Th at the metal/ceramic-type coincidence boundary joining Ir(111) to the Si-terminated (111) face of 3C-SiC, one solute atom per 0.77 nm², matched at 4:3 surface cells, rotated by 30°, SiC strained by 1.9% and 1.9%; RPBE (remark: the same calculation in r2SCAN missed its lab check; an idealized interface, with no sites tried inside the SiC; the conductor would break within itself first); solute-induced change in the work of separation per solute atom in the Rice-Wang model, solute on the Ir side after fracture (negative = embrittling): -2.14 eV